Calculated properties

Task: estimate the r2SCAN result for the (100) surface of Au2Ag8In (space group C2/m) (14.2 Å film).
Answer: work function 4.50 eV

Q: What does HSE06 give for the ZnSc3Mg(010) surface (space group Cmcm) (9.5 Å thick) (remark: doubtful: it includes the strain energy of another functional's geometry)?
A: The surface energy is 1.33 J/m2.

Task: estimate the optB88-vdW result for the SnSr2S3(001) surface (space group C2/c) (7.9 Å thick).
Answer: electron affinity 1.87 eV

Q: What does PBEsol give for Pd3Se (space group Cmcm)?
A: The density of states within about 0.2 eV of the Fermi level is 0.422 states/eV per atom, the shear modulus (Hill average) is 33.25 GPa, the Young's modulus (Hill average) is 92.16 GPa, the Poisson's ratio (Hill average) is 0.386, the longitudinal speed of sound in a polycrystal is 4.143 km/s and the transverse speed of sound in a polycrystal is 1.787 km/s.

Task: estimate the PBEsol result for the point defect N_i⁰ in Al2Ta4CN (space group P-3m1) (supercell of 32 atoms).
Answer: density of states within about 0.4 eV of the Fermi level 0.308 states/eV per atom

Q: What does MS0 give for a neutral Ba vacancy (site 2 of 2) in Ba8AgAs5 (space group I-4) (28-atom cell, from the pure elements) (remark: doubtful: it includes the strain energy of another functional's geometry)?
A: The formation energy is 1.93 eV.

Q: What does PBEsol+DMFT give for the point defect O_i⁰ in CrHf2Si2 (space group P4/mbm) (supercell of 30 atoms)?
A: The largest lasting moment of a d shell in the paramagnet is 1.479 μB and the largest instantaneous moment of a d shell is 2.385 μB.

Q: What does PET-OMat-S (machine-learned potential) give for a neutral Ga vacancy (site 3 of 3) in InGa2P3 (space group P2) (24-atom cell, from the pure elements)?
A: The formation energy is 4.14 eV.

Task: estimate the PBEsol result for the point defect Cd_Al in AlTi2 (space group I4/mmm) (1 of 9 replaced).
Answer: density of states within about 0.4 eV of the Fermi level 0.924 states/eV per atom

Task: estimate the r2SCAN result for the point defect Li_Ti in alpha-Cr2Ti (1 of 8 replaced).
Answer: density of states within about 0.4 eV of the Fermi level 0.847 states/eV per atom

Q: What does HSE06 give for Pt3Co2 (space group Fmmm)?
A: The magnetic moment is 1.08 μB/atom.

Q: What does LDA give for InHgTlCl6 (space group P312)?
A: The hole mass (harmonic mean over directions) is 0.899 m_e.

Q: What does r2SCAN+D3(BJ) give for Tl2O2ClBr (space group Pmm2)?
A: The theoretical band gap is 1.06 eV.

Q: What does HSE06 give for the CuNi3Ca2Si2(11-20) surface (space group P3m1) (9.9 Å thick)?
A: The work function is 3.78 eV.

Q: What does MGGAC give for the point defect Ge_Tl in GaTlF6 (space group R-3) (1 of 4 replaced) (remark: doubtful)?
A: The net spin moment of the cell is 0.386 μB and the largest spin moment on one atom is 0.069 μB.

Q: What does TM give for CrCoGe (space group P63/mmc)?
A: The density of states within about 0.4 eV of the Fermi level is 0.759 states/eV per atom, the spin polarisation near the Fermi level is 1.83 % and the largest spin moment on one atom is 2.451 μB.

Q: What does r2SCAN give for the point defect Va_Ga⁰ in Ga2ZnRhSc4 (space group R-3m) (supercell of 32 atoms)?
A: The density of states within about 0.4 eV of the Fermi level is 0.555 states/eV per atom.

Q: What does r2SCAN give for the point defect As_Se⁰ (site 1 of 2) in AuY4AsSe2 (space group P2/m) (supercell size: 32 atoms, reference: pure elements)?
A: The formation energy is 0.69 eV.

Task: estimate the PBEsol result for Co substituting for Nb (3-fold site) in Ba5Nb4O15 (space group P-3m1) (1 in 4) (remark: doubtful).
Answer: theoretical widest gap near the Fermi level 0.569 eV
As measured, undoped Ba5Nb4O15 (layered perovskite, P-3m1) has a band gap of 3.85 eV.

Task: estimate the PBEsol result for germanium disulphide (space group Pc).
Answer: lattice constant a 6.797 Å, lattice constant b 22.56 Å, lattice constant c 6.797 Å and β of the conventional cell 107.7 °

Q: What does HSE06 give for Nb4GeC2Sb (space group P-6m2)?
A: The theoretical band gap is 0.00 eV.

Q: What does HSEsol give for the CoCaF4(001) surface (space group I41/a) (8.2 Å thick)?
A: The electron affinity is 2.37 eV.

Task: estimate the HSE06 result for the (100) surface of CdHg2Zn2Se5 (space group Imm2) (8.3 Å film).
Answer: theoretical smallest direct gap 1.661 eV

Task: estimate the HISS result for the point defect As_O (4-fold site) in hexagonal gadolinium sesquioxide (1 of 18 replaced).
Answer: theoretical widest gap near the Fermi level 2.086 eV, theoretical gap between filled and empty levels 1.619 eV, net spin moment of the cell 85 μB and largest spin moment on one atom 6.963 μB
In experiments on undoped Gd2O3 (Ia-3), the band gap is 5.5 eV.

Task: estimate the r2SCAN result for the ZrHf2C2N(11-20) surface (space group P-3m1) (4.9 Å thick).
Answer: density of states within about 0.2 eV of the Fermi level 0.411 states/eV per atom

Q: What does SOGGA give for Cd substituting for Cu in PtCu3 (space group Pm-3m) (1 in 24)?
A: The substitution energy is 0.04 eV.

Q: What does LDA give for the IrKS2(11-20) surface (space group R-3m) (9.3 Å thick)?
A: The theoretical smallest direct gap is 0.267 eV.

Task: estimate the vdW-DF2 result for the point defect Fe_W in scheelite-type barium tungsten oxide (space group I41/a) (1 of 4 replaced) (remark: doubtful: it includes the strain energy of another functional's geometry).
Answer: substitution energy 6.01 eV

Q: What does v2-sregTM give for ZnBeS2 (space group Pmn21)?
A: The electron effective mass is 0.40 m_e.

Q: What does SevenNet-l3i5 (machine-learned potential) give for Zn2Ir2YLaCa2 (space group C2)?
A: The volume is 24.2 Å³/atom.

Task: estimate the SOGGA result for Co2Pd3Ni2 (space group R3m).
Answer: theoretical band gap 0.00 eV

Q: What does HSE06 give for HgCd5Se3Te3 (space group P3m1)?
A: The theoretical widest gap near the Fermi level is 0.643 eV and the theoretical gap between filled and empty levels is 0.643 eV.